With LAK with a full core hole on r2SCAN geometries, we obtain for an O atom (neighbours Zn at 1.97 Å (which has 4 O), Zn at 1.99 Å (5 O), Zn at 2.11 Å (4 O), In at 2.15 Å (6 O)) in amorphous In-Zn mixed oxide with a molar In-to-Zn ratio of 1:2 (melt-quench model no. 5, without defects, 1 eV smearing, energy calibration from the experimental ZnO peak position) (remark: not checked against measurements; a learned potential made the glass) an O K-edge XAS peak cross-section (1st of 2 peaks) of 0.98 Mb and a peak absorption cross section at the oxygen K edge (2nd peak out of 2) of 0.93 Mb.